formula & symmetry & theory & result \\
\hline
Ra$_{2}$CmF$_{8}$ & C2/m, No. 12 & r²SCAN & formation energy -3.84 eV/atom \\
Ag3 Fe1 O8 Pd3 & C2/m, No. 12 & r²SCAN+U & resistivity times mean free path along worst axis 524 ×10⁻¹⁶ Ω m² \\
Ru1 Sc1 Zn4 & F$\bar{4}$3m, No. 216 & r²SCAN & shear modulus 80.5 GPa; Young's modulus 202 GPa; Poisson ratio 0.25; density 7.88 g/cm³; hydrostatic bulk modulus 137 GPa; universal anisotropy index 0.00 \\
As1 Li2 O1 Y1 & P4/mmm, No. 123 & r²SCAN shifted to the HSE06 gap & theoretical onset above band gap 0.00 eV; onset of direct absorption at 10 per μm 0.60 eV; direct absorption at 589 nm 14 per μm; efficiency of an ideal solar cell 0.5 μm thick by direct absorption 13.5 % \\
Ge1 La2 Pd4 Zn3 & P$\bar{4}$m2, No. 115 & r²SCAN & reflectance (450 nm) 45 %; reflectance (550 nm) 59 %; reflectance (633 nm) 60 %; reflectance (650 nm) 61 % \\
Ag1 Ca1 Ge2 Mg1 & I$\bar{4}$m2, No. 119 & r²SCAN & electrons per atom (filled shells, Ag 4d) 9.8; band centre from the Fermi level (filled shells, Ag 4d) -5.40 eV; electrons per atom (filled shells, Ge 4s) 1.6; band centre from the Fermi level (filled shells, Ge 4s) -8.89 eV; electrons per atom (filled shells, Ge 4p) 3.8; band centre from the Fermi level (filled shells, Ge 4p) -2.80 eV \\
Fe3O4 & Imma & HSE & theoretical least direct gap 0.98 eV \\
Cu1 Sn3 Ti12 & Pmmm, No. 47 & r²SCAN & magnetic moment 0.00 μB/atom \\
Cu3 Li1 Mn1 Te4 & P$\bar{4}$3m, No. 215 & r²SCAN & volume 24.8 Å³/atom \\
Tc3Ru & P63/mmc & r²SCAN & resistivity times mean free path along worst axis 7.03 ×10⁻¹⁶ Ω m² \\
Nb1 Se4 Ta2 & C2/m, No. 12 & HSE & theoretical band gap 0.00 eV \\
Cs4 Pa1 Se4 & I$\bar{4}$2m, No. 121 & r²SCAN+rVV10 & volume 44.1 Å³/atom \\
Ti2Mn2RuIrSi2 & P-4m2 & r²SCAN & magnetisation 0.11 T; spin polarisation at Fermi level -86 % \\
Mn1 P1 Pd1 & P4/nmm, No. 129 & r²SCAN & magnetic moment 0.68 μB/atom \\
Sc3 Te2 Y1 & C2/m, No. 12 & r²SCAN+rVV10 & resistivity times mean free path along worst axis 74.5 ×10⁻¹⁶ Ω m²; spin polarisation of current -10 % \\
Ce2 O4 Pa1 Se1 & P4/mmm, No. 123 & HSE & sizes of the largest moments within atomic spheres (Ce) 0.93 μB; sizes of the largest moments within atomic spheres (Pa) 0.80 μB \\
Fe1 V3 Zr2 & R$\bar{3}$m, No. 166 & r²SCAN & resistivity times mean free path along worst axis 14.9 ×10⁻¹⁶ Ω m²; spin polarisation of current 20 % \\
Ga3 Ge1 Nb2 & C2/m, No. 12 & r²SCAN & plasma frequency 3.05 eV; rms Fermi velocity 3.83 ×10⁵ m/s; resistivity times mean free path 22.4 ×10⁻¹⁶ Ω m²; lowest plasma frequency 2.05 eV; highest plasma frequency 3.71 eV; resistivity times mean free path along best axis 16.0 ×10⁻¹⁶ Ω m² \\
Hg2 I1 Rb1 Se2 & Cmcm, No. 63 & r²SCAN+rVV10 & energy above hull 78 meV/atom; cohesive energy 2.19 eV/atom; density 5.70 g/cm³; formation energy with spin-orbit coupling -0.661 eV/atom \\
Dy1 Pd1 Zn1 & P$\bar{6}$2m, No. 189 & r²SCAN & field gradient Vzz (Zn) 1.12 ×10²¹ V/m²; field gradient's asymmetry (Zn) 0.95; quadrupole coupling size (Zn) 3.31 MHz; highest NQR line (Zn) 0.884 MHz \\
Ba1 Cl6 Pb2 & P$\bar{3}$1m, No. 162 & r²SCAN+rVV10 & nearest neighbours (Pb–Cl) 2.89 Å; nearest neighbours (Ba–Cl) 3.07 Å \\
Al4 Co3 Pt1 & P4/mmm, No. 123 & r²SCAN & magnetic moment 0.02 μB/atom \\
C2 Hf4 S1 Si1 & P$\bar{6}$m2, No. 187 & r²SCAN & plasma frequency 3.87 eV; rms Fermi velocity 4.75 ×10⁵ m/s; resistivity times mean free path 16.4 ×10⁻¹⁶ Ω m²; lowest plasma frequency 2.66 eV; highest plasma frequency 4.36 eV; resistivity times mean free path along best axis 12.8 ×10⁻¹⁶ Ω m² \\
Ge2 In3 Pt1 Sc3 & P$\bar{6}$2m, No. 189 & r²SCAN & mean interband ε2 from 800 to 2500 nm 18 \\
Fe1 O12 P3 Zr1 & Pna2$_{1}$, No. 33 & r²SCAN+U & energy above hull 140 meV/atom; density 2.96 g/cm³ \\
Al2 Sr2 Zn15 & R$\bar{3}$m, No. 166 & r²SCAN & shear modulus 55.5 GPa; Young's modulus 133 GPa; Poisson ratio 0.20; density 6.36 g/cm³; hydrostatic bulk modulus 74.1 GPa; universal anisotropy index 0.03 \\
Ag1 Cu3 & C2/m, No. 12 & r²SCAN & unscreened plasma energy of free electrons 8.46 eV; least unscreened plasma energy over polarisations 8.41 eV; plasmonic quality −ε1/ε2 at 633 nm 1.7; sunlight absorbed by an opaque piece 19 %; daylight through a 10 nm film 44 %; width of hyperbolic range 0.00 eV \\
Cs1 Ni1 Np2 S4 & Cmcm, No. 63 & r²SCAN & states at the Fermi level 0.35 per eV per atom \\
Ga2 Ir3 Ti2 & R$\bar{3}$m, No. 166 & r²SCAN & bulk modulus 200 GPa \\
Fe1 Mn1 W1 & Imma, No. 74 & r²SCAN & states at the Fermi level per eV per atom of its element (W 5d) 0.84; states at the Fermi level per eV per atom of its element (Mn 3d) 0.78; states at the Fermi level per eV per atom of its element (Fe 3d) 0.75 \\
Hg2 Mn1 S6 Ti2 & C2/m, No. 12 & HSE & theoretical band gap 0.00 eV \\
Al3 Hf3 Ni1 Zn2 & P$\bar{6}$2m, No. 189 & r²SCAN & quadrupole coupling size (Ni) 7.25 MHz; highest NQR line (Ni) 3.63 MHz; field gradient Vzz (Zn) -4.06 ×10²¹ V/m²; field gradient's asymmetry (Zn) 0.00; quadrupole coupling size (Zn) 12.0 MHz; highest NQR line (Zn) 3.59 MHz \\